formula & symmetry & system & functional & remark & result \\
\hline
CeZrNi$_{4}$ & F-43m & -3% (001) biaxial strain, out-of-plane dimension fixed & GGA-PBEsol & doubtful & ΔE vs. the undeformed cell 29.97 meV per atom \\
GaSbP$_{6}$ & R3m & biaxially strained by +2% in the (0001) plane & PET-OMAD-S (machine-learned potential) & - & ΔE vs. the undeformed cell 5.367 meV per atom; average of the two in-plane principal stresses (tension taken as positive) 2.257 GPa \\
Sr$_{2}$HfTiO$_{6}$ & P4/mmm & +2% strain along [100], no Poisson relaxation & SevenNet-0 (machine-learned potential) & - & ΔE vs. the undeformed cell 4.673 meV per atom; longitudinal stress in uniaxial tension (+) or compression (−) 5.576 GPa \\
wurtzite BN & - & biaxially strained by +1.5% in the (0001) plane & GGA-PBEsol & - & ΔE vs. the undeformed cell 8.533 meV per atom; average of the two in-plane principal stresses (tension taken as positive) 15.15 GPa \\
rutile TiO$_{2}$ & - & +1.5% (001) biaxial strain, out-of-plane dimension fixed & Buckingham (force field) & - & ΔE vs. the undeformed cell 7.458 meV per atom; average of the two in-plane principal stresses (tension taken as positive) 7.561 GPa \\
ordered Cd$_{0.25}$Zn$_{0.75}$S & P3m1 & +2.4% strain along [1-100], no Poisson relaxation & PET-OMat-S (machine-learned potential) & - & ΔE vs. the undeformed cell 3.790 meV per atom; longitudinal stress in uniaxial tension (+) or compression (−) 2.304 GPa \\
LuInGa$_{2}$O$_{6}$ & P-3m1 & biaxially strained by -3% in the (0001) plane & GGA-PBEsol & - & ΔE vs. the undeformed cell 20.10 meV per atom; average of the two in-plane principal stresses (tension taken as positive) -9.604 GPa \\
orthorhombic perovskite SrZrO$_{3}$ & Pnma & -0.75% uniaxial deformation along [010] & PET-OMat-S+D3(BJ) (machine-learned potential) & - & ΔE vs. the undeformed cell 0.554 meV per atom; longitudinal stress in uniaxial tension (+) or compression (−) -1.718 GPa \\
cubic BaTiO$_{3}$ & - & biaxially strained by -1.2% in the (111) plane & rigid-ion Morse (force field) & - & ΔE vs. the undeformed cell 4.503 meV per atom; average of the two in-plane principal stresses (tension taken as positive) -4.795 GPa \\
Sb2SeTe2 & - & sheet, +3% biaxial strain in its plane & GGA-PBEsol & - & ΔE vs. the undeformed cell 12.95 meV per atom; mean normal membrane stress (tension positive) 2.220 N/m \\
HfS$_{2}$ & - & ultrathin sheet, biaxial strain ε$_{∥}$ = +3% & GGA-PBE & - & ΔE vs. the undeformed cell 19.03 meV per atom; mean normal membrane stress (tension positive) 2.549 N/m \\
CuInAsCl & I2$_{1}$2$_{1}$2$_{1}$ & biaxially strained by +3.6% in the (001) plane & PET-MAD-S 1.6 (machine-learned potential) & - & ΔE vs. the undeformed cell 9.198 meV per atom; average of the two in-plane principal stresses (tension taken as positive) 1.668 GPa \\
GeSi2O6 & C222 & +1.6% biaxial strain in the (001) plane & r²SCAN & - & ΔE vs. the undeformed cell 2.888 meV per atom; average of the two in-plane principal stresses (tension taken as positive) 2.004 GPa \\
4H-SiC & - & +1% uniaxial deformation along [0001] & Vashishta (force field) & - & ΔE vs. the undeformed cell 1.190 meV per atom; longitudinal stress in uniaxial tension (+) or compression (−) 3.736 GPa \\
Ru$_{2}$Co$_{2}$CuAl$_{3}$ & P2/m & biaxially strained by +3% in the (001) plane & SevenNet-0 (machine-learned potential) & - & ΔE vs. the undeformed cell 14.34 meV per atom; average of the two in-plane principal stresses (tension taken as positive) 6.114 GPa \\
GeSi9 & I-4 & -1.6% biaxial strain in the (001) plane & GGA-PBEsol & - & ΔE vs. the undeformed cell 5.480 meV per atom; average of the two in-plane principal stresses (tension taken as positive) -2.785 GPa \\